{"formula": "Ti3W2Zn", "sg": "Cmmm, no. 65", "xc": "GGA-PBEsol", "density of states within about 0.2 eV of the Fermi level [states/eV per atom]": 0.959, "shear modulus (Hill average) [GPa]": 60.63, "Young's modulus (Hill average) [GPa]": 162.5, "Drude plasma energy (mean over directions) [eV]": 4.946, "resistivity times mean free path, ρλ (mean over directions) [10⁻¹⁶ Ω m²]": 8.284, "Poisson's ratio (Hill average)": 0.340}
{"formula": "V2Fe", "sg": "P-3m1, no. 164", "xc": "HSE06 hybrid DFT", "density of states within about 0.2 eV of the Fermi level [states/eV per atom]": 0.245, "shear modulus (Hill average) [GPa]": 123.9, "Young's modulus (Hill average) [GPa]": 318.7, "elastic constant C11 [GPa]": 406.3, "elastic constant C12 [GPa]": 156.4, "elastic constant C13 [GPa]": 184.5}